First-principles data

Al6AsN5 (P31m) by r2SCAN meta-GGA → volume per atom 11.9 Å³/atom